Calculated properties

Q: What does SCC-DFTB+LJ (tight binding) give for C$_{24}$H$_{16}$S$_{2}$ (P2$_{1}$/c) (under 1 GPa pressure) (remark: doubtful)?
A: The effective mass of electrons is 5.08 m0.

Q: What does DFT (PBEsol) give for Cu$_{3}$AgNb$_{4}$O$_{12}$ (P1) (under 5 GPa pressure)?
A: The effective mass of electrons is 0.94 m0.

Q: What does DFT (r2SCAN) give for PbGe$_{2}$Cl$_{6}$ (C2/m)?
A: The effective mass of electrons is 0.53 m0.

Task: estimate the hybrid DFT (HSE06) result for KMn2Br7 (Cmmm) (remark: not the ground state).
Answer: effective mass of electrons 0.28 m0